{"compound": "Ru(CO)₅ adsorbate on Al-terminated RuAl(100) bearing 16.1 H atoms nm⁻²", "system": "periodic surface cell of 1.61 square nanometres", "method": "rev-vdW-DF2", "shortest Ru-Al distance (adsorbate Ru, surface Al) [Å]": 2.71, "shortest C-Al distance (adsorbate C, surface Al) [Å]": 2.14, "shortest C-Ru distance (adsorbate C, surface Ru) [Å]": 2.08, "shortest O-Al distance (adsorbate O, surface Al) [Å]": 1.96, "longest ruthenium-carbon bond length in the adsorbate [Å]": 2.09, "longest carbon-oxygen bond length in the adsorbate [Å]": 1.44}